Calculated properties

ScB3F12 [P6_3/m]
functional: r2SCAN
pressure derivative of the band gap: 83.3 meV/GPa
calculated band-gap deformation potential dE_g/d ln V: -1.82 eV
calculated dE_g^dir/d ln V: -1.78 eV
bulk modulus (K): 21.9 GPa

silver antimonide (AgSb) [C2/m], Mössbauer hyperfine parameters of 121Sb
functional: r2SCAN
isomer shift (IS) at the Sb site relative to InSb: -2.06 mm/s
e²qQ for Sb: 5.84 mm/s
Sb-site Vzz: -13.3 ×10²¹ V/m²
Sb-site field-gradient asymmetry parameter: 0.23

AmBe2Si2O7 [Pmn2_1]
functional: r2SCAN
mean atomic volume: 10.7 Å^3/atom

lanthanum palladium oxide (LaPdO3) [Pnma]
functional: HSE06
calculated Eg: 0.00 eV

francium copper plutonium sulfide (FrCuPuS3) [Cmcm]
functional: r2SCAN+rVV10
mean Bader charge on francium atoms: 0.83 e
mean Bader charge on copper atoms: 0.49 e
mean Bader charge on plutonium atoms: 1.90 e
mean Bader charge on sulfur atoms: -1.07 e

sodium chromium tin sulfide (Na2Cr2SnS6) [C2/m], Mössbauer hyperfine parameters of 119Sn
functional: r2SCAN
δIS (Sn, rel. to CaSnO3 or SnO2): 1.22 mm/s
Sn quadrupole splitting: 0.38 mm/s
Sn-site Vzz: -4.51 ×10²¹ V/m²
Sn-site field-gradient asymmetry parameter: 0.36

LuRu [Pm-3m], 99Ru Mössbauer spectrum
functional: r2SCAN
δIS (Ru, rel. to Ru metal): -0.21 mm/s
e²qQ for Ru: 0.00 mm/s

HfTaFe intermetallic [I4mm]
functional: r2SCAN
Curie point Tc: 446 K
T_MFA: 574 K
ΘCW: 574 K
width of the magnon spectrum: 515 meV

silver manganese tin selenide (AgMnSnSe4) [Imma]
functional: r2SCAN
avg. Bader vol. (Ag): 23.5 Å3
avg. Bader vol. (Mn): 11.7 Å3
avg. Bader vol. (Sn): 17.5 Å3
avg. Bader vol. (Se): 29.4 Å3

Sb2Se3 [P21/m]
functional: r2SCAN+SOC
valence-band spin splitting: 0.00 meV
k-linear spin-splitting coefficient of the valence band: 0.00 eV Å
SOC-induced conduction-band spin splitting: 0.00 meV
conduction-band spin-splitting coefficient α: 0.00 eV Å

PbClF [Pnma]
functional: r2SCAN
electron effective mass m*: 0.70 m_e

palladium tin antimonide (Pd12Sn3Sb) [P4/mmm]
functional: r2SCAN
K0: 166 GPa

Li2ZnBr4 [Pnma]
functional: r2SCAN
B/G: 1.90
longitudinal acoustic velocity: 3.05 km/s
vt: 1.70 km/s
Debye-averaged speed of sound: 1.89 km/s
Debye temperature (ΘD): 193 K
κL,min: 0.42 W/m-K

GaPSe4 [P2_1/c]
functional: r2SCAN+rVV10
C46: -2.0 GPa

C13H14O6 [P-1]
functional: r2SCAN+rVV10
mean atomic volume: 9.0 Å^3/atom

Y2Ir3Ga9 intermetallic [Cmcm]
functional: r2SCAN
heat of formation: -0.74 eV per atom

ScMgIn intermetallic [P3m1]
functional: r2SCAN
Im ε_inter at ħω = 3 eV: 14
Im ε_inter at ħω = 5 eV: 6.8

barium uranium oxide (BaU2O7) [I4_1/amd]
functional: r2SCAN
electron effective mass for density of states calculations: 24 m_e
NC (300 K): 2.9e+21 per cm³
energy offset of the second conduction band from the first: 0.00 eV
valence-band hole effective mass: 6.6 m_e
mh* (DOS): 11 m_e
effective density of states in the valence band at 300 K: 9.2e+20 per cm³

Ho2SiI2 [R-3m]
functional: r2SCAN+rVV10
heat of formation: -1.33 eV per atom

Ni3Cu intermetallic [Cmmm]
functional: r2SCAN
heat of formation: 0.10 eV per atom

HgAlF5 [Immm]
functional: r2SCAN
mean Bader charge on mercury atoms: 1.43 e
mean Bader charge on aluminum atoms: 2.65 e
mean Bader charge on fluorine atoms: -0.82 e

pyrite-type PtP2 [Pa-3]
functional: r2SCAN
avg. Bader vol. (Pt): 17.4 Å3
avg. Bader vol. (P): 14.7 Å3

potassium calcium plutonium chloride (KCaPuCl6) [P-31c]
functional: r2SCAN+rVV10 shifted to the HSE06 gap
static refractive index n(0): 1.60
ε∞: 2.57
real refractive index (589 nm): 1.62
long-wavelength Δn: 0.028
birefringence at a wavelength of 589 nm: 0.030
Abbe's number: 54

LaPd4As2 [Cmmm]
functional: r2SCAN
As 4s orbital occupancy per atom: 1.5
DOS-weighted average of E − EF over occupied As 4s states: -12.00 eV
As 4p orbital occupancy per atom: 3.5
DOS-weighted average of E − EF over occupied As 4p states: -4.33 eV

lithium samarium germanide (LiSmGe2) [Pnma]
functional: r2SCAN
G: 45.3 GPa
elastic modulus: 110 GPa
negative ratio of transverse to axial strain: 0.21
mass density: 6.25 g/cm^3
bulk modulus (K): 60.0 GPa
universal elastic anisotropy index: 0.63

cobalt germanide (Co3Ge2) [P-6m2]
functional: r2SCAN
N(EF): 0.89 per eV per atom

cobalt gallium sulfide (CoGa2S4) [I-42m]
functional: r2SCAN shifted to the HSE06 gap
static refractive index n(0): 2.32
ε∞: 5.39
real refractive index (589 nm): 2.43
long-wavelength Δn: 0.079
birefringence at a wavelength of 589 nm: 0.105
Abbe's number: 16

thallium strontium selenide (Tl2SrSe2) [R-3m]
functional: r2SCAN+rVV10
heat of formation: -1.20 eV per atom

scandium hafnium carbide (Sc2HfC2) [R-3m]
functional: r2SCAN
mean atomic volume: 15.9 Å^3/atom

molybdenum iridium germanide (MoIr2Ge3) [Pmc2_1]
functional: r2SCAN
Im ε_inter at ħω = 0.5 eV: 55
Im ε_inter at ħω = 0.75 eV: 39
Im ε_inter at ħω = 1 eV: 30
Im ε_inter at ħω = 1.25 eV: 23
Im ε_inter at ħω = 1.5 eV: 19
Im ε_inter at ħω = 2 eV: 15

strontium palladium oxide (SrPdO3) [P6_3mc]
functional: r2SCAN
avg. Bader vol. (Sr): 17.8 Å3
avg. Bader vol. (Pd): 11.0 Å3
avg. Bader vol. (O): 13.6 Å3

SrPdBr4 [I-4m2]
functional: r2SCAN+rVV10 shifted to the HSE06 gap
static refractive index n(0): 1.96
ε∞: 3.85
real refractive index (589 nm): 2.05
long-wavelength Δn: 0.320
birefringence at a wavelength of 589 nm: 0.398
lowest photon energy with direct absorption coefficient α_dir ≥ 1 μm⁻¹: 2.81 eV